Computed values

r2SCAN predicts that CN3Nb3Ti (P4/mmm) (biaxially strained by +1% in the (001) plane) has a strain normal to the (001) plane of -0.706 %.